First-principles data

transition-state theory on rev-vdW-DF2//r²SCAN+rVV10 gives the reaction [C2H3O2]* + HfCp(NMe2)3 → NMe2* + [C2H3O2]Hf(C5H5)(NMe2)2 (HfCp(NMe2)3 = (cyclopentadienyl)tris(dimethylamido)hafnium) at a full inhibitor layer of acetic acid (bound by AcOH + NH2* → C2H3O2* + NH3; 4.3 per nm²), less one molecule per cell, on amorphous Si3N4 film surface with NH2 and NH site densities of 4.3 and 4.3 nm⁻², respectively (1.16 nm² cell, gas at 10 Pa) (remark: not checked against measurements; from a constrained structure, not a true saddle; its edge-sharing tetrahedra may be unusually reactive; one patch of a glass that a learned potential made; the separated products may be too high; the slab has a lower form; with estimated vibrations) a common logarithm of the net per-site reaction rate in s⁻¹ at 150 °C, competition from other reactions ignored of -17.1, a common logarithm of the net per-site reaction rate in s⁻¹ at 250 °C, competition from other reactions ignored of -14.8 and a common logarithm of the net per-site reaction rate in s⁻¹ at 350 °C, competition from other reactions ignored of -13.2.

transition-state theory on r²SCAN+rVV10 gives the reaction O-H* + MoOF4 → O-MoOF3* + HF at a full inhibitor layer of (dimethylamino)trimethylsilane (bound by SiMe3(NMe2) + H* → SiC3H9* + C2H7N; 2.8 per nm²) on amorphous SiO2 with 4.1×10¹⁴ OH/cm² (1.45 nm² cell, gas at 10 Pa) (remark: not checked against measurements; an unconfirmed saddle; one patch of a glass that a learned potential made; the slab has a lower form; with estimated vibrations) a common logarithm of the net per-site reaction rate in s⁻¹ at 250 °C, competition from other reactions ignored of -9.6, a common logarithm of the net per-site reaction rate in s⁻¹ at 400 °C, competition from other reactions ignored of -7.8 and a common logarithm of the net per-site reaction rate in s⁻¹ at 550 °C, competition from other reactions ignored of -6.6.

transition-state theory on r²SCAN+rVV10 predicts that the reaction [C2H3O2]* + Ru(tmm)(CO)3 → [C2H3O2]Ru(tmm)(CO)2* + CO (Ru(tmm)(CO)3 = tricarbonyl(trimethylenemethane)ruthenium) at a full inhibitor layer of acetic acid (bound by AcOH + OH* → C2H3O2* + H2O; 6.7 per nm²), less one molecule per cell, on amorphous HfO2 with 6.7×10¹⁴ OH/cm² (1.19 nm² cell, gas at 10 Pa) (remark: not checked against measurements; an unconfirmed saddle; one patch of a glass that a learned potential made; with estimated vibrations) has a common logarithm of the net per-site reaction rate in s⁻¹ at 150 °C, competition from other reactions ignored of -16.3, a common logarithm of the net per-site reaction rate in s⁻¹ at 250 °C, competition from other reactions ignored of -13.3 and a common logarithm of the net per-site reaction rate in s⁻¹ at 350 °C, competition from other reactions ignored of -11.2.

transition-state theory on optB88-vdW//r²SCAN+rVV10 gives the reaction O-H* + WCl5 → O-WCl4* + HCl at a full inhibitor layer of acetic acid (bound by AcOH + OH* → C2H3O2* + H2O; 5.4 per nm²) on amorphous Al2O3 with 7.2×10¹⁴ OH/cm² (1.11 nm² cell, gas at 10 Pa) (remark: not checked against measurements; a surface atom is drawn up, over an unknown barrier; an unconfirmed saddle; one patch of a glass that a learned potential made; other bonds change too; the reference layer relaxed to a lower form; the slab has a lower form; with estimated vibrations) a common logarithm of the net per-site reaction rate in s⁻¹ at 250 °C, competition from other reactions ignored of -15.1, a common logarithm of the net per-site reaction rate in s⁻¹ at 400 °C, competition from other reactions ignored of -11.9 and a common logarithm of the net per-site reaction rate in s⁻¹ at 550 °C, competition from other reactions ignored of -9.8.

transition-state theory on rev-vdW-DF2//r²SCAN+rVV10 gives the reaction Hf(NMe2)4 → C8H23HfN4* + H* (by C-H scission; Hf(NMe2)4 = tetrakis(dimethylamido)hafnium) at a full inhibitor layer of benzenethiol (bound by PhSH → C6H5S* + ½ H2; 5.4 per nm²), less one molecule per cell, on Cu(111) (clean surface) (1.48 nm² cell, gas at 10 Pa) (remark: not checked against measurements; a higher saddle may lie on the way; a product has no bond to the surface, and might desorb; a surface atom is drawn up, over an unknown barrier; an unconfirmed saddle; assumes that the H is carried off; the inhibitors move aside, over an unknown barrier; with estimated vibrations) a common logarithm of the net per-site reaction rate in s⁻¹ at 150 °C, competition from other reactions ignored of -34.4, a common logarithm of the net per-site reaction rate in s⁻¹ at 250 °C, competition from other reactions ignored of -28.9 and a common logarithm of the net per-site reaction rate in s⁻¹ at 350 °C, competition from other reactions ignored of -25.1.

transition-state theory on rev-vdW-DF2//r²SCAN+rVV10 predicts that the reaction H2 → H* + H* (on the surface's metal atoms) on 0.25 ML O(hcp)/Ru(0001) in the (2×2) phase (1.01 nm² cell, gas at 10 Pa) (remark: r2SCAN+rVV10 missed its lab check on barriers; assumes that the H is carried off) has a common logarithm of the net per-site reaction rate in s⁻¹ at 150 °C, competition from other reactions ignored of 5.3, a common logarithm of the net per-site reaction rate in s⁻¹ at 250 °C, competition from other reactions ignored of 5.2, a common logarithm of the net per-site reaction rate in s⁻¹ at 350 °C, competition from other reactions ignored of 5.2 and a common logarithm of the net per-site reaction rate in s⁻¹ at 450 °C, competition from other reactions ignored of 5.1.

transition-state theory on rev-vdW-DF2//r²SCAN+rVV10 gives the reaction [C4H10O3P]H* + MoCl5 → [C4H10O3P]MoCl4* + HCl at a full inhibitor layer of butylphosphonic acid (bound by BuPO3H2 → PC4H10O3* + ½ H2; 5.4 per nm²) on W(110) (clean surface) (1.48 nm² cell, gas at 10 Pa) (remark: not checked against measurements; each molecule is taken to wait as the bound ion; from a constrained structure, not a true saddle; the adsorbed precursor is ionized, so this holds only at about one per cell; with estimated vibrations) a common logarithm of the net per-site reaction rate in s⁻¹ at 250 °C, competition from other reactions ignored of -15.1, a common logarithm of the net per-site reaction rate in s⁻¹ at 400 °C, competition from other reactions ignored of -10.2 and a common logarithm of the net per-site reaction rate in s⁻¹ at 550 °C, competition from other reactions ignored of -8.6.

transition-state theory on optB88-vdW//r²SCAN+rVV10 gives the reaction SiH3Cl → SiH3* + Cl* on bare Ge(100), with buckled dimers (p(2×2)) (1.28 nm² cell, gas at 10 Pa) (remark: r2SCAN+rVV10 missed its lab check on sticking probabilities; a by-product's leaving isn't counted; a lower path may exist; the product can fall back, so it assumes a further step that takes 1 s) a common logarithm of the net per-site reaction rate in s⁻¹ at 150 °C, competition from other reactions ignored of 0.9, a common logarithm of the net per-site reaction rate in s⁻¹ at 250 °C, competition from other reactions ignored of -0.6, a common logarithm of the net per-site reaction rate in s⁻¹ at 350 °C, competition from other reactions ignored of -2.2 and a common logarithm of the net per-site reaction rate in s⁻¹ at 450 °C, competition from other reactions ignored of -3.4.

transition-state theory on rev-vdW-DF2//r²SCAN+rVV10 predicts that the reaction [C6H13S]* + Ru(tmm)(CO)3 → [C6H13S]Ru(tmm)(CO)2* + CO (Ru(tmm)(CO)3 = tricarbonyl(trimethylenemethane)ruthenium) at a full inhibitor layer of hexanethiol (bound by HexSH → C6H13S* + ½ H2; 5.6 per nm²), less one molecule per cell, on bare TiN(100) (1.78 nm² cell, gas at 10 Pa) (remark: not checked against measurements; a higher saddle may lie on the way; an unconfirmed saddle; its electronic state is in doubt; other bonds change too; with estimated vibrations) has a common logarithm of the net per-site reaction rate in s⁻¹ at 150 °C, competition from other reactions ignored of -35.7, a common logarithm of the net per-site reaction rate in s⁻¹ at 250 °C, competition from other reactions ignored of -29.3 and a common logarithm of the net per-site reaction rate in s⁻¹ at 350 °C, competition from other reactions ignored of -25.0.

transition-state theory on HSE06-D3(BJ)//r²SCAN+rVV10 gives the reaction O-H* + HfCl4 → O-HfCl3* + HCl at a full inhibitor layer of (dimethylamino)trimethylsilane (bound by SiMe3(NMe2) + H* → SiC3H9* + C2H7N; 2.5 per nm²) on a-Si2N2O with NH2, OH and NH surface densities of 1.7, 3.4 and 3.4 nm⁻² (1.18 nm² cell, gas at 10 Pa) (remark: not checked against measurements; from a constrained structure, not a true saddle; its edge-sharing tetrahedra may be unusually reactive; one patch of a glass that a learned potential made; the slab has a lower form; with estimated vibrations) a common logarithm of the net per-site reaction rate in s⁻¹ at 150 °C, competition from other reactions ignored of -19.9, a common logarithm of the net per-site reaction rate in s⁻¹ at 250 °C, competition from other reactions ignored of -16.4 and a common logarithm of the net per-site reaction rate in s⁻¹ at 350 °C, competition from other reactions ignored of -14.0.

transition-state theory on HSE06-D3(BJ)//r²SCAN+rVV10 predicts that the reaction O-[C4H12NSi]* + MoO2Cl2 → O-MoOCl2(O[C4H12NSi])* at a full inhibitor layer of bis(dimethylamino)dimethylsilane (bound by SiMe2(NMe2)2 + H* → SiC4H12N* + C2H7N; 2.3 per nm²), less one molecule per cell, on hydroxylated monoclinic ZrO2 (-111) surface with a bridging OH density of 4.5 nm⁻² (1.33 nm² cell, gas at 10 Pa) (remark: not checked against measurements; other bonds change too; the product can fall back, so it assumes a further step that takes 1 s; with estimated vibrations) has a common logarithm of the net per-site reaction rate in s⁻¹ at 250 °C, competition from other reactions ignored of -21.8, a common logarithm of the net per-site reaction rate in s⁻¹ at 400 °C, competition from other reactions ignored of -15.8 and a common logarithm of the net per-site reaction rate in s⁻¹ at 550 °C, competition from other reactions ignored of -12.9.